First-principles data

## NbW3Te3SSe4, sheet
LDA results
remark: doubtful: it includes the strain energy of another functional's geometry
formation energy from the elements: -0.46 eV atom⁻¹

## matlockite-type BaFCl, S_Cl, 1 out of 8
mBJ results
computed occupied-unoccupied gap: 3.766 eV

## α-TiNBr, S_Br, doped with 25% sulfur
revPBE results
remark: doubtful: the moment doesn't fit the electron count, so bands are partly filled on this k-mesh
net spin magnetic moment per cell: 0.507 μB
maximum local spin moment: 0.190 μB

## W2MoS4Se2 [Cm]
LDA results
computed band gap: 0.91 eV